First-principles data

Task: estimate the ωB97M-V without VV10//ωB97X-D3(BJ) result for gaseous SiMe3(nBu) (name: butyltrimethylsilane).
Answer: dipole moment 0.08 D